With PBE+U, we obtain for Fe2LiOF5 (Cm) a largest atomic moment of 3.73 μB, a magnetisation of 0.00 T and a lead of parallel spins over the best other order of -251 meV per magnetic atom.
With DFT-r2SCAN, we obtain for Ti2TaMnOs4 (I4/mmm) a largest atomic moment of 3.57 μB, a magnetisation of 0.37 T, a size of the spin polarisation at Fermi level of 39 % and a lead of parallel spins over the best other order of 118 meV per magnetic atom.